Simulation summary

r²SCAN predicts that NaBiTe₂ (R3m, rhombohedral) (at the lattice parameters of InBiTe₂) has a nearest-neighbor distance averaged over all atoms of 3.232 angstrom and an average distance from the Na site to its 6 nearest neighbors of 3.433 angstrom.
r2SCAN+rVV10 gives MoTeS₄ (P2/m, monoclinic) (biaxially strained by +3% in the (100) plane, cell otherwise fixed) a nearest-neighbor distance averaged over all atoms of 2.513 angstrom, a shortest Te nearest-neighbour distance of 2.626 angstrom and a first-shell Te bond distance (max.) of 2.653 angstrom.
r²SCAN predicts that SrRhGa (P4/nmm) (+1.5% biaxial strain in the (001) plane, other dimensions held) has a nearest-neighbor distance averaged over all atoms of 2.739 angstrom, a shortest Ga nearest-neighbour distance of 2.526 angstrom and a first-shell Ga bond distance (max.) of 2.526 angstrom.
r²SCAN gives MgTiNi4 (F-43m) (on the lattice of MgHfNi4) a nearest-neighbor distance averaged over all atoms of 2.531 angstrom and an average distance from the Ti site to its 16 nearest neighbors of 2.841 angstrom.
r²SCAN gives Ru₂AlSi (Fm3̄m, cubic) (uniaxial [110] strain of +1%, laterally clamped) a nearest-neighbor distance averaged over all atoms of 2.540 angstrom, a shortest Ru nearest-neighbour distance of 2.539 angstrom and a first-shell Ru bond distance (max.) of 2.560 angstrom.
r²SCAN gives In₂TaNbO₈ (P2, monoclinic) (biaxially strained by +1.5% in the (010) plane, cell otherwise fixed) a nearest-neighbor distance averaged over all atoms of 1.973 angstrom, a shortest Ta nearest-neighbour distance of 1.907 angstrom and a first-shell Ta bond distance (max.) of 2.139 angstrom.
r²SCAN predicts that Al3N2P (P3m1) (+1.5% shear strain between [0001] and [11-20]) has a nearest-neighbor distance averaged over all atoms of 1.963 angstrom, a shortest N nearest-neighbour distance of 1.887 angstrom and a first-shell N bond distance (max.) of 1.996 angstrom.
r²SCAN predicts that NiPt₅Fe₂ (I4/mmm, tetragonal) (biaxially strained by -3.6% in the (001) plane, cell otherwise fixed) has a nearest-neighbor distance averaged over all atoms of 2.641 angstrom, a shortest Ni nearest-neighbour distance of 2.641 angstrom and a first-shell Ni bond distance (max.) of 2.656 angstrom.